First-principles data

monoclinic zinc silicon nitride (Cm, #8), gold substituting for zinc, under +3% of biaxial strain in the (11-20) plane (on the ordered crystal's own axes), 25% Au by LDA (remark: doubtful: the moment doesn't fit the electron count, so bands are partly filled on this k-mesh) -> net magnetic moment of the simulation cell (spin only) 0.674 μB, highest spin moment of any atom 0.149 μB
rhombohedral manganese sulfide (R-3m, #166), antimony substituting for manganese, 1 in 14 by r²SCAN+rVV10 -> net magnetic moment of the simulation cell (spin only) 4 μB, highest spin moment of any atom 4.281 μB
trigonal Ga2In2SSe3 (P3m1, #156), cadmium substituting for gallium (site 2 of 2), 1 in 8 by LDA (remark: doubtful: the moment doesn't fit the electron count, so bands are partly filled on this k-mesh) -> net magnetic moment of the simulation cell (spin only) 0.509 μB, highest spin moment of any atom 0.045 μB
Ga6P3As2Sb (P3m1), Fe substituting for Ga (next to 3 As and 1 P), 5.56% Fe by WC (remark: doubtful: the moment doesn't fit the electron count, so bands are partly filled on this k-mesh) -> net magnetic moment of the simulation cell (spin only) 4.052 μB, highest spin moment of any atom 2.913 μB
orthorhombic CdO2Zn (Pmm2, #25), neutral missing cadmium atom, under +1% of biaxial strain in the (100) plane (on the ordered crystal's own axes), 32-atom cell by PBEsol (remark: doubtful: the moment doesn't fit the electron count, so bands are partly filled on this k-mesh) -> net magnetic moment of the simulation cell (spin only) 1.896 μB, highest spin moment of any atom 0.244 μB
periclase (magnesium oxide), neutral missing magnesium atom, 54-atom cell by PBE -> net magnetic moment of the simulation cell (spin only) 1.996 μB, highest spin moment of any atom 0.161 μB
monoclinic Al5GaP2Sb4 (Cm, #8), neutral missing antimony atom (site 2 of 4), 36-atom cell by PBEsol (remark: doubtful) -> net magnetic moment of the simulation cell (spin only) 0.239 μB, highest spin moment of any atom 0.015 μB
tetragonal AlGaIn2N4 (I-4, #82), neutral missing aluminum atom, 32-atom cell by PBEsol -> net magnetic moment of the simulation cell (spin only) 3 μB, highest spin moment of any atom 0.444 μB
trigonal C5Si3V2 (P3m1, #156), neutral carbon-on-silicon antisite defect (site 3 of 3), 40-atom cell by r2SCAN (remark: doubtful) -> net magnetic moment of the simulation cell (spin only) 1.941 μB
monoclinic GeN8Si5 (Pm, #6), neutral missing silicon atom (site 5 of 5), 28-atom cell by PBEsol (remark: doubtful: the moment doesn't fit the electron count, so bands are partly filled on this k-mesh) -> net magnetic moment of the simulation cell (spin only) 2.898 μB, highest spin moment of any atom 0.630 μB
orthorhombic F4MgZn (Cmmm, #65), indium substituting for zinc, 1 in 4 by PBE (remark: doubtful: the moment doesn't fit the electron count, so bands are partly filled on this k-mesh) -> net magnetic moment of the simulation cell (spin only) 0.529 μB, highest spin moment of any atom 0.237 μB
trigonal GeSi2Sn (P3m1, #156), gallium substituting for silicon (next to 1 Si and 3 Sn), 1 in 18 by HSE06 (remark: doubtful) -> net magnetic moment of the simulation cell (spin only) 2.995 μB
K2TaNbO6 (P4mm), Mo substituting for Ta, 1 in 4 by PBE (remark: doubtful: the moment doesn't fit the electron count, so bands are partly filled on this k-mesh) -> net magnetic moment of the simulation cell (spin only) 0.556 μB, highest spin moment of any atom 0.333 μB
alpha-lithium aluminate (R-3m, #166), lead substituting for aluminum, under -0.75% of biaxial strain in the (0001) plane ({111} on the underlying cubic axes), 1 in 7 by PBEsol+D3(BJ) -> net magnetic moment of the simulation cell (spin only) 0.986 μB, highest spin moment of any atom 0.243 μB
monoclinic Hf3S6Se2Zr (Cm, #8), bromine substituting for sulfur (site 5 of 6), 1 in 12 by PBE+D3(BJ) (remark: doubtful) -> net magnetic moment of the simulation cell (spin only) 0.228 μB, highest spin moment of any atom 0.034 μB
tetragonal GaInN2 (P-4m2, #115), neutral missing gallium atom, under -0.5% of biaxial strain in the (001) plane (on the ordered crystal's own axes), 32-atom cell by PBEsol -> net magnetic moment of the simulation cell (spin only) 2.987 μB, highest spin moment of any atom 0.417 μB
In2AlN3 (Cm), Si substituting for N (site 2 of 6), 8.33% Si by r2SCAN (remark: doubtful) -> net magnetic moment of the simulation cell (spin only) 0.500 μB, highest spin moment of any atom 0.089 μB
monoclinic Hf2O8TiV (Pm, #6), indium substituting for hafnium (site 1 of 2), 1 in 4 by PBE -> net magnetic moment of the simulation cell (spin only) 0.999 μB, highest spin moment of any atom 0.710 μB
rhombohedral Al6C3N2 (R-3m, #166), neutral missing nitrogen atom, 33-atom cell by LDA (remark: doubtful) -> net magnetic moment of the simulation cell (spin only) 0.000 μB, highest spin moment of any atom 0.000 μB
cubic zirconia, neutral hydrogen interstitial defect, 24-atom cell by PBE -> net magnetic moment of the simulation cell (spin only) 1 μB
zinc blende germanium carbide, arsenic substituting for carbon, 1 in 16 by r2SCAN (remark: doubtful) -> net magnetic moment of the simulation cell (spin only) 0.331 μB, highest spin moment of any atom 0.007 μB
monoclinic AlGaN2 (Cm, #8), neutral missing gallium atom (site 2 of 3), 24-atom cell by TPSS (remark: doubtful) -> net magnetic moment of the simulation cell (spin only) 3 μB
rhombohedral AlAs5Ga2In2 (R3m, #160), neutral indium-on-arsenic antisite defect (next to 1 Al and 3 In), 40-atom cell by r²SCAN+D3(BJ) (remark: doubtful) -> net magnetic moment of the simulation cell (spin only) 0.222 μB, highest spin moment of any atom 0.017 μB
rhombohedral AsGa2In2P3 (R3m, #160), neutral missing indium atom (next to 4 P), 32-atom cell by PBE (remark: doubtful) -> net magnetic moment of the simulation cell (spin only) 0.190 μB, highest spin moment of any atom 0.040 μB
monoclinic GeO6Si2 (C2, #5), neutral missing silicon atom, 36-atom cell by PBE -> net magnetic moment of the simulation cell (spin only) 4 μB
monoclinic Ge3N8Si3 (C2, #5), neutral missing germanium atom (site 1 of 2), 28-atom cell by optB88-vdW -> net magnetic moment of the simulation cell (spin only) 4 μB, highest spin moment of any atom 0.584 μB
monoclinic O10Ta3V (Pm, #6), fluorine substituting for oxygen (site 1 of 10), 2.5% F by PBEsol+U -> net magnetic moment of the simulation cell (spin only) 1 μB, highest spin moment of any atom 0.543 μB
monoclinic MoO6W (Pc, #7), niobium substituting for tungsten, 1 in 4 by r²SCAN+rVV10 (remark: doubtful: the moment doesn't fit the electron count, so bands are partly filled on this k-mesh) -> net magnetic moment of the simulation cell (spin only) 0.555 μB, highest spin moment of any atom 0.060 μB
8H-silicon carbide, nitrogen substituting for carbon (site 1 of 4), 4.17% N by PBE (remark: doubtful) -> net magnetic moment of the simulation cell (spin only) 0.000 μB, highest spin moment of any atom 0.000 μB
H2ZnSiO4 (Pm), Sb substituting for Si, 1 in 4 by PBEsol (remark: doubtful) -> net magnetic moment of the simulation cell (spin only) 0.261 μB, highest spin moment of any atom 0.064 μB
wurtzite boron phosphide, neutral boron-on-phosphorus antisite defect, 36-atom cell by PBE (remark: doubtful) -> net magnetic moment of the simulation cell (spin only) 0.172 μB, highest spin moment of any atom 0.007 μB
beta-tin nitride (P63/m, #176), carbon substituting for nitrogen (site 1 of 2), 6.25% C by PBE -> net magnetic moment of the simulation cell (spin only) 0.989 μB, highest spin moment of any atom 0.789 μB